At the rev-vdW-DF2 on r2SCAN+rVV10 geometries level, the reaction Si-C + HCl → Si-Cl + H-C of one molecule with one Si-C bond in a-SiOCN containing 11 at.% H (Si₄₀O₄₀N₁₈C₁₀H₁₄ cell) (avg. over 3 typical bond sites) (remark: barely checked against measurements; the glass is a bond-switching model; probably about 0.2 eV too low, to judge by coupled cluster on molecules; many such bonds gave no path; at some sites a higher saddle may lie on the way) shows a transition-state energy relative to the gas-phase molecule and pristine glass of 1.77 eV and a barrier to reaction from the molecule's energetically most favourable state beside the bond of 2.17 eV.
According to rev-vdW-DF2 on r2SCAN+rVV10 geometries, the reaction B-O + CH3OH → B-OCH3 + H-O of one molecule with one B-O bond in borophosphosilicate glass (Si₂₈B₆P₄O₇₅, B:P:Si = 3:2:14) (attack on B with 3 O ligands, at one bond of length 1.38 Å selected for a low TS, leaving O attached to 1 B and 1 Si at 127° relative to the bond) (remark: barely checked against measurements; the glass is a bond-switching model; probably about 0.2 eV too low, to judge by coupled cluster on molecules) has a transition-state energy relative to the gas-phase molecule and pristine glass of 0.31 eV and a barrier to reaction from the molecule's energetically most favourable state beside the bond of 0.91 eV.
According to r2SCAN on r2SCAN+rVV10 geometries, the reaction La-O + H2 → La-H + H-O of one molecule with one La-O bond in amorphous La2Si2O7 (lowest found in a search over such bonds) (remark: barely checked against measurements; a learned potential made the glass; probably about 0.2 eV too low, to judge by coupled cluster on molecules; the search is unsure in glasses with a metal; the attacked bond doesn't fully break) has a transition-state energy relative to the gas-phase molecule and pristine glass of 0.47 eV.
At the r2SCAN+rVV10 level, the reaction B-N + CH3OH → B-OCH3 + H-N of one molecule with one B-N bond in a-SiBCN containing 8 at.% H (Si₂₈B₂₄N₅₄C₈H₁₀ cell) (one reaction site selected for a low transition state, bond length 1.45 Å, 3 N on the attacked B, 1 H and 2 B on the leaving N, angles to that bond at N of 104° and 118°) (remark: barely checked against measurements; the glass is a bond-switching model; this glass's gap and easiest reactions may be those of defects; probably about 0.2 eV too low, to judge by coupled cluster on molecules; the attacked bond doesn't fully break) shows a transition-state energy relative to the gas-phase molecule and pristine glass of -0.73 eV.
At the r2SCAN+rVV10 level, the reaction Si-H + NH3 → Si-NH2 + H2 of one molecule with one Si-H bond in amorphous hydrogenated silicon with 10 at.% hydrogen content (simulated as H₁₂Si₁₀₈) (one selected 1.5 Å bond with a low TS, the attacked Si bonded to H at 1.50 Å and to Si at 2.32, 2.36 and 2.37 Å, the leaving H bonded to 1 Si) (remark: barely checked against measurements; a learned potential made the glass; some cells of the glass have a lower form; probably about 0.2 eV too low, to judge by coupled cluster on molecules; the highest of 2 saddles) shows a transition-state energy relative to the gas-phase molecule and pristine glass of 0.68 eV.
According to PBE0-D3(BJ) on r2SCAN+rVV10 geometries, the reaction Zr-O + NH3 → Zr-NH2 + H-O of one molecule with one Zr-O bond in a-ZrSiO₄ (lowest value found among bonds of this type) (remark: barely checked against measurements; a learned potential made the glass; probably about 0.2 eV too low, to judge by coupled cluster on molecules; the search is unsure in glasses with a metal; the attacked bond doesn't fully break) has a transition-state energy relative to the gas-phase molecule and pristine glass of -0.08 eV.
At the r2SCAN+rVV10 level, the reaction Si-C + CH3OH → Si-OCH3 + H-C of one molecule with one Si-C bond in hydrogenated amorphous silicon carbide (SiC:H) with 42% H (modelled as Si40C44H60) (lowest found in a search over such bonds) (remark: barely checked against measurements; the glass is a bond-switching model; probably about 0.2 eV too low, to judge by coupled cluster on molecules; the attacked bond doesn't fully break) shows a transition-state energy relative to the gas-phase molecule and pristine glass of 1.10 eV.
At the HSE06-D3(BJ)//r2SCAN+rVV10 with a CCSD(T) cluster correction level, the etch step (*N)SiF3 + HF(g) + H2O(g) → *NH + H2O(g) + SiF4(g) (HF breaking the last Si-N back bond, with H2O as the proton's relay; once the site has reacted with 2 HF) on β-Si3N4(0001) with 6.0 OH and 6.0 NH per nm² (1.50 nm² cell) (remark: r2SCAN+rVV10 missed its lab check on barriers; the reference surface relaxed to a lower form; the surface is metastable, as it has a lower form) shows a barrier height relative to the separated reactants of 0.61 eV and an E(TS) − E(adsorbed products) of 2.18 eV.
At the rev-vdW-DF2//r2SCAN+rVV10 level, the reaction O-ZnMe* + O3 → O-Zn(OOOMe)* (oxidant's insertion; following O-H* + ZnMe2 → O-ZnMe* + CH4; the grafted Zn is bonded to one O of the surface) on alpha-cristobalite SiO₂ (101) surface, single silanol coverage 4.9 /nm² (1.63 nm² slab cell) (remark: not checked against measurements; a spin crossing wasn't calculated; one determinant describes ozone poorly) shows a transition state energy with respect to the isolated reactants of -0.38 eV and an activation energy for the back reaction of 1.96 eV.
At the PBE0-D3(BJ) on r2SCAN+rVV10 geometries level, the reaction As-As + HCl → As-Cl + H-As of one molecule with one As-As bond in a-As₂Se₃ (representative 2.5 Å As–As bond, attacked As with 2 Se + 1 As neighbours, leaving As with 2 Se + 1 As at 89° and 101° to the bond) (remark: barely checked against measurements; a learned potential made the glass; probably about 0.2 eV too low, to judge by coupled cluster on molecules; the highest of 2 saddles) shows a transition-state energy relative to the gas-phase molecule and pristine glass of 1.06 eV and a barrier to reaction from the molecule's energetically most favourable state beside the bond of 1.03 eV.